Calculated properties

- Ga2ZnGeO6 (space group R3): GGA-PBEsol (remark: without LO-TO splitting) maximum zone-center phonon frequency (no LO-TO splitting) 673 cm^-1